{"compound": "Al₄GaAs₅", "space_group": "I-4m2", "method": "PBEsol", "bulk modulus B0 [GPa]": 72}
{"compound": "In₂Cu₆N", "space_group": "Fm-3m", "method": "r2SCAN", "bulk modulus B0 [GPa]": 127}
{"compound": "In₂CN₂O₂", "space_group": "P6₃/mmc", "method": "PBEsol", "bulk modulus B0 [GPa]": 141}
{"compound": "TiNiAg", "space_group": "I4mm", "method": "PBEsol", "bulk modulus B0 [GPa]": 157}
{"compound": "CoW₂Ta₃", "space_group": "P4/mmm", "method": "PBEsol", "bulk modulus B0 [GPa]": 254}
{"compound": "AuPtTi", "space_group": "I4mm", "method": "PBEsol", "bulk modulus B0 [GPa]": 202}
{"compound": "AlGaSc₂N₄", "space_group": "P4/mmm", "method": "BEEF-vdW", "bulk modulus B0 [GPa]": 196}
{"compound": "SnAlAuS₄", "space_group": "I-4", "method": "PBEsol", "bulk modulus B0 [GPa]": 37}
{"compound": "CdLiPSe₄", "space_group": "I-4", "method": "PET-OMat-S (machine-learned potential)", "bulk modulus B0 [GPa]": 20}
{"compound": "Zn₄Hg₃Se₇", "space_group": "R3", "method": "Stillinger-Weber (force field)", "bulk modulus B0 [GPa]": 61}
{"compound": "Sn3TeSe8", "space_group": "R-3m", "method": "rVV10", "bulk modulus B0 [GPa]": 30}
{"compound": "InAuHf", "space_group": "F-43m", "method": "r2SCAN", "bulk modulus B0 [GPa]": 127}